Computed values

We ran rev-vdW-DF2 on MgAg2SiSe4 (I-42m, tetragonal) and found that its mean electron effective mass is 0.12 electron masses.

We ran hybrid DFT (HSE06) on Sc2TaAsO8 (Cmmm, orthorhombic) and found that its lowest optical phonon at the zone centre (negative if imaginary) is -55.89 cm⁻¹.